Calculated properties

formula; symmetry; system; method; result; experiment
YCoSb2(100); P4/nmm, no. 129; 8.5 Å film; PBEsol+SOC; work function 4.00 eV; -
AgMnBr3; C2/m, no. 12; -; SOGGA; "harmonic mean of the directional hole effective masses 1.102 m₀; largest local spin magnetic moment μ_spin 4.420 μ_B"; -
CsSnBi; P6_3mc, no. 186; -; r2SCAN; average volume per atom 44.1 Å^3/atom; -
CaMgSbI; R-3m; -; rVV10; formation energy from the elements -1.18 eV atom⁻¹; -
SnZnS2; P6_3mc, no. 186; isolated sheet, 1 layer; HSE06; theoretical minimum direct band gap 1.888 eV; -
CuIn2Bi2; C2/c; neutral In-on-Bi antisite, 30-atom cell; r2SCAN; maximum change in position of a host atom 0.285 Å; -
Co(10-11); P6/mmm, no. 191; 9.8 Å film; LDA; work function 5.25 eV; Co (phase not stated): work function = 5 eV (typical literature value)
SrAgBi; P63mc; (11-20) surface, 9.8 Å film; PBEsol; "mean nearest-neighbour (NN) spacing 2.962 Å; distance between the top and bottom atomic planes of the slab 7.701 Å; minimum atomic pair distance r_min 2.859 Å"; -
Hf3Au5; P4/mmm; (110) surface, 12.4 Å film; r2SCAN; surface energy per unit area 1.34 J m⁻²; -
PtTa2S4Se2; C2/m, no. 12; isolated sheet, 2 layers; LDA; work function 5.46 eV; -
CdMg3S3Se; Amm2; -; MS2; harmonic mean of the directional hole effective masses 0.537 m₀; -
Ti6Ta2Mo(11-20); P-3, no. 147; 11.8 Å film; PBEsol; work function 3.57 eV; -